DFT results

hafnon (HfSiO4), F atom occupying an O lattice site adjacent to a La atom occupying a Hf lattice site, Cs geometry, charge q = 0 by r²SCAN => fluorine–silicon bond distance in the defect center 1.642 Å, net spin magnetic moment 0 μB
SiH2I2* → SiH2I* + I* step on Ni-terminated δ-Ni2Si(100), indexed with b < a < c, at an Cl precoverage of 5.7 nm⁻², simulation cell of 1.05 nm² in the surface plane by harmonic transition-state theory on rev-vdW-DF2 (remark: this method missed its lab check on clean surfaces' barriers) => common logarithm of the rate constant of the back reaction in s⁻¹ per site, at 300 °C and unit coverages -0.8, log10 of the probability of reaction per impinging gas molecule at 300 °C, provided the layer does not block it 0.0
bare Ta(110), C atom (bonded to H and 2 C, and to 3 Ta of the surface; one of 2 alike) of intact adsorbed HfCp(NMe2)3, coverage 0.81 per nm² by r²SCAN ΔSCF on r²SCAN+rVV10 geometries (remark: its lab check passed, but had no case like this; partly dissociated, with a bond stretched by over 18%) => C 1s BE (vs. E_F, one-point calibration to experiment) 284.70 eV
CF2 adsorbed on the clean Ru(10-10) surface, coverage 1.09 per nm², reacted: split into CF (on Ru) and F (on Ru), 1 C-F bond opened by rev-vdW-DF2 (remark: the same calculation in r2SCAN+rVV10 missed its lab check; other products may be lower) => reactive adsorption energy E_ads vs. gas-phase adsorbate (more negative = stronger binding) -4.17 eV